When Cd<sub>Al</sub> in α-aluminium oxide (charge -1, atom: O with 3 Al at 1.81 to 1.93 Å and 1 Cd at 2.32 Å, 2.3 Å from the defect) is calculated with r2SCAN ΔSCF (remark: such values missed their lab check), the O 1s XPS chemical shift relative to the defect-free host is -1.06 eV, the initial-state component of the oxygen 1s XPS chemical shift, referenced to the defect-free host is -0.96 eV and the core-hole screening component of the oxygen 1s XPS chemical shift vs. the defect-free crystal is -0.10 eV.
We ran PBEsol ΔSCF on r2SCAN geometries on an O atom (bonded to 4 Al at 1.89 to 2.03 Å; 3.9 Å into the amorphous Al2O3 from the electrode's outer plane) in a stack of amorphous Al2O3 between TiN(001) electrodes (remark: atoms' shifts narrowly missed their lab check; one small model of the interface; the stack has a lower, rebuilt form; the shift's zero is unsure by a few tenths of an eV) and found that its O 1s binding energy shift relative to the average in amorphous Al<sub>2</sub>O<sub>3</sub> at 3 to 5.5 Å from the metal is 0.11 eV, its initial-state O 1s CLS relative to the average line 3 to 5.5 Å into the amorphous Al<sub>2</sub>O<sub>3</sub> from the metal is 0.44 eV and its electronic relaxation contribution to the O 1s BE shift vs. the average over oxygen atoms 3 to 5.5 Å from the metal in amorphous Al<sub>2</sub>O<sub>3</sub> is -0.33 eV.